First-principles data

[PBE+D3(BJ)] ordered In₀.₅Ga₀.₅Se, nanosheet, using the InGaS₂ cell parameters (remark: doubtful): CBM depth below vacuum = 3.9 eV
[DFT (PBEsol)] Ge2SSe, sheet: CBM depth below vacuum = 3.4 eV
[DFT (PBE)] Zr2SnPtSe8, sheet: CBM depth below vacuum = 5.2 eV
[rVV10] HfZrSe4, sheet, +3% uniaxial strain along a shortest lattice vector, other dimensions held: CBM depth below vacuum = 5.1 eV
[PW91] NiBi2S2Te2, sheet (remark: doubtful): CBM depth below vacuum = 4.5 eV
[HSE06@PBE] BiSbGa₂Te₆, nanosheet, biaxial in-plane strain ε = +1.5% (remark: doubtful): CBM depth below vacuum = 4.5 eV
[DFT-LDA] gallium telluride (GaTe), nanosheet: CBM depth below vacuum = 4.1 eV
[PBE+D3] cadmium zinc chloride (Cd₂ZnCl₆), nanosheet, biaxial in-plane strain ε = +2.4%: CBM depth below vacuum = 4.1 eV